Formula & Space group & System & Functional & Remark & Result \\
\hline
Si-terminated C49-TiSi2(021) with one Ti atom 4.2 Å below the surface replaced by Al & - & axes a < c < b & BEEF-vdW on rescaled rev-vdW-DF2 geometries & the same calculation in rev-vdW-DF2 missed its lab check on pure metals; the real surface would probably be partly covered by its own adatoms; reference state: metastable, as a structure with a displaced host atom lies lower & segregation energy (from the like site 4.5 Å deep, negative if this site is favored) 0.04 eV \\
monoclinic (P21/c) HfO2 with Lu on 6.25% of the cation sites and Ta on 6.25% of the cation sites & - & stress-free, one quasi-random Hf28Lu2Ta2O64 cell & DFT (PBEsol) & not checked against measurements & shortest edge of the pseudocubic cell 5.101 Å; middle edge of the pseudocubic cell 5.178 Å; longest edge of the pseudocubic cell 5.274 Å \\
atomic O on the bare (001) surface of monoclinic HfO2 & - & at an adsorbate coverage of 0.95 per square nanometre & r2SCAN+rVV10 & the surface is metastable, as it has a lower form & deformation energy of the surface 1.14 eV; interaction energy of the deformed adsorbate and surface -4.14 eV; nonlocal dispersion term of the adsorption energy -0.12 eV; zero-point energy change on adsorption 0.08 eV; highest harmonic wavenumber of the adsorbate 871 cm-1 \\
gas-phase reaction MoOF4 + Si(CH3)(OSiH3)3 → Mo(OSi(OSiH3)3)(CH3)F4 & - & second reactant: a molecular model of a methyl; surface modeled: a low-k organosilicate & transition-state theory with Eckart tunneling on ωB97M-V//ωB97X-D3(BJ) & not checked against measurements & log10 of the reaction probability per collision (100 °C, high-pressure limit) -35.7; log10 of the reaction probability per collision (200 °C, high-pressure limit) -29.6; log10 of the reaction probability per collision (300 °C, high-pressure limit) -25.6; log10 of the reaction probability per collision (400 °C, high-pressure limit) -22.7 \\
β-silicon nitride & - & C dopant on a Si site complexed with a B dopant on a Si site (CSi–BSi), charge 0, spin 1/2, about C1 symmetry, nucleus: B with 4 N at 1.56 to 1.80 Å, part of the defect, 4.08 Å from the atom with the most spin & r2SCAN on HSE06 geometries & in a test radical the isotropic part was over 25% off the all-electron value & isotropic ¹¹B hyperfine coupling a -0.03 MHz; axial ¹¹B hyperfine coupling b (A∥ = a + 2b) 0.29 MHz \\
Heusler LiNi2Sn & - & - & r2SCAN meta-GGA & not checked against measurements; the lattice has imaginary phonons at 295 K in one or more functionals & share of the projected density of states at the Fermi level (Sn p orbitals) 20 % \\
gas-phase silyl group transfer between Hf(CH3O)4 and Si2H6 producing Hf(CH3O)3(SiH3) and SiH3OCH3 & - & - & transition-state theory with Eckart tunneling on ωB97M-V//ωB97X-D3(BJ) & not checked against measurements & log10 of the reaction probability per collision (100 °C, high-pressure limit) -17.1; log10 of the reaction probability per collision (200 °C, high-pressure limit) -14.6; log10 of the reaction probability per collision (300 °C, high-pressure limit) -12.9; log10 of the reaction probability per collision (400 °C, high-pressure limit) -11.7 \\
gaseous Mo(MeCp)2⁺ & - & quartet, cation of: bis(methylcyclopentadienyl)molybdenum & B2GP-PLYP-D3(BJ)//ωB97X-D3(BJ) & the doublet is spin-contaminated, so the true gap may differ much & electronic energy of the doublet relative to the quartet 0.48 eV \\
cristobalite-like GeSe2 & I-42d & Fe on Ge's site & DD-RSH-CAM & less sure for a partly filled d or f shell; a charge may not be stable; this method missed its lab check & transition level above valence band (+1/0) 0.09 eV; transition level below conduction band (+1/0) 2.78 eV \\
TiN(111) covered by 2/3 ML O + 1/3 ML OH, both on the N sites that continue the bulk lattice & - & surface Ti atom (bonded to 3 O, and to 2 O of the adsorbate; 0.8 Å above the adsorbate-free surface's top heavy atom) beside reacted O3 (split into O (on Ti) and O2 (on Ti)), surface concentration Γ = 1.08 nm⁻² & RPBE ΔSCF on r2SCAN+rVV10 geometries & its lab check passed, but had no case like this; an idealized termination; other products may be lower & core-level Ti 2p3/2 binding-energy shift (relative to the substrate's own line) 1.19 eV \\
a-InGaZnO4 at a low density of 5.24 g/cm³ & - & In atom (bonded to 5 O; 3.66 Å from the defect) at interstitial H (charge +1; as a hydroxyl; nearest metals Ga at 2.4 Å, Zn at 2.5 Å, Ga at 2.7 Å, Ga at 3.4 Å and Zn at 3.5 Å) & r2SCAN meta-GGA & not checked against measurements; a learned potential made the glass; without the cell's charged background, about 0.2 eV higher per unit of positive charge; with the core hole its sign may differ & initial-state In 1s binding-energy shift (relative to its element's mean in the defect-free film) 0.45 eV; initial-state In 1s binding-energy shift (relative to the same atom without the defect) 0.14 eV \\
F_i in a-In-Ga-O (In:Ga = 1:5) & - & fluoride site at q = -1, bond lengths F–Ga 1.95 Å and F–In 2.28 Å, E_F at the CBM, referenced to ½F2 & HSE06 (relaxed in HSE06) & a learned potential made the glass; not checked against measurements; one site in one model & formation energy (charge -1) -3.62 eV \\
polar orthorhombic Hf0.5Zr0.5O2 doped with 3.12% Ca (cation-site basis) with both compensating (1.56%) and uncompensated (1.56%) vacancies on the O sites & - & no applied stress, Zr16Hf15CaO62 quasirandom supercell (one configuration), homogeneous reversal via polar-spacer layer interchange & DFT-LDA & not checked against measurements & switching barrier 49.6 meV per formula unit; energy of the reversed state relative to the start, with the dopants left in place 24.9 meV per formula unit; spontaneous polarization (half the charge switched along c) 51.0 μC/cm² \\
alpha-aluminum oxide & - & H interstitial complexed with a N dopant on an O site (H_i–N_O), global-minimum configuration found for each charge state & HSE06 hybrid DFT & the pair may not be bound; not checked against measurements & lowest principal value of the elastic dipole (positive if it expands the crystal) (charge -2, Fermi level at the valence band top) -6.3 eV; middle principal value of the elastic dipole (positive if it expands the crystal) (charge -2, Fermi level at the valence band top) 24.7 eV; highest principal value of the elastic dipole (positive if it expands the crystal) (charge -2, Fermi level at the valence band top) 28.5 eV \\
AuAl2 (purple gold) & Fm-3m, No. 225 & N bound to the Au vacancy, N in 4-fold Al coordination & r2SCAN+rVV10 on rescaled r2SCAN geometries & not checked against measurements & binding energy of interstitial N to the vacancy (positive if they attract, without zero-point energy) 2.47 eV; binding energy of interstitial N to the vacancy (positive if they attract, with zero-point energy from r2SCAN) 2.47 eV \\
the gas-phase reaction AlH2(CH3) → AlH(CH2) + H2 & - & - & RPBE//PBE0-D3(BJ) & not checked against measurements & reaction enthalpy at 298 K 247.0 kJ/mol \\
substitutional Al at the Pt site 4.0 Å below the Si-terminated PtSi(011) surface & - & axis convention b < a < c & r2SCAN+rVV10 on rescaled rev-vdW-DF2 geometries & the same calculation in rev-vdW-DF2 missed its lab check on pure metals & substitution energy (Al taken from solid Al, Pt returned to solid Pt) 2.01 eV \\
one Pt atom on free-standing graphene with a six-atom hole (one ring) whose 6 rim atoms are replaced by N & - & where it lands & r2SCAN+rVV10 & the spin state depends on the k-mesh & Hirshfeld moment of Pt 0.80 μB; net spin moment 1.04 μB \\
isolated neutral I–Lu atom pair & - & lowest electronic state found, classical scattering, repulsive part of the potential, vs. center-of-mass energy & scalar-relativistic MP2 & not checked against measurements & momentum-transfer cross section (at 100 eV) 5.85 Å²; momentum-transfer cross section (at 300 eV) 3.69 Å² \\
in-plane V_S–V_S divacancy in free-standing monolayer 1T-ZrS2 & - & - & r2SCAN+rVV10+SOC & a shallow level, mostly set by the cell's size; depends on the cell's size; such values missed their lab check & transition level above valence band (+1/0) 1.28 eV; transition level below conduction band (+1/0) 0.21 eV; transition level relative to the vacuum level (+1/0) -5.47 eV \\
cyclo[C(CH2CH2)CHCHCHCH]* on Ru(10-11) & - & - & rev-vdW-DF2 & - & shortest bond from adsorbate C to surface Ru 2.15 Å; shortest bond from adsorbate H to surface Ru 1.99 Å; C-H bond length within the adsorbate 1.15 Å; longest C-C bond length within the adsorbate 1.53 Å \\
a shorted capacitor of polar (Pca21) ZrO2 (111) between W-ended WN(0001) electrodes & - & 6 cation planes thick, NiAs-type WN strained to fit the film, abrupt single-domain model, polarization counted from cubic fluorite & r2SCAN+rVV10 & the same calculation in HSE06 missed its lab check & electron barrier (interface that the polarization points away from) 1.20 eV; electron barrier (interface that the polarization points toward) 1.81 eV; hole barrier (interface that the polarization points away from) 3.17 eV; hole barrier (interface that the polarization points toward) 2.56 eV \\
WSi2 (tungsten disilicide) & - & step running along the [1-10] direction on the (110) facet, C11b structure, unreconstructed, one layer high, from the vicinal (1 1 -1) surface with terraces 7.8 Å wide, lowest-energy edge termination in PBEsol at midway chemical potentials, whose least coordinated atom is Si with 5 neighbours, with 1 more Si atom per period than the crystal and its terraces would have & RPBE on rescaled PBEsol geometries & such dipoles came out smaller than the few measured ones & step dipole moment per period (positive if it lowers the work function) -0.108 D \\
vacant N site near the junction of Si3N4 with the (111) surface of Si & - & d = 3.6 Å from interface 2 into a-Si3N4, local coordination 3 × Si & TASK & one site in one model; one charge is only metastable; the glass itself may hold the carrier; includes a wider rearrangement of the stack; its rebonding leaves an atom further out short of a bond; not converged with the cell's size; the same calculation in HSE06 missed its lab check & transition level above valence band of Si (+3/+1) -0.59 eV; transition level above valence band of Si (+1/-1) 1.04 eV \\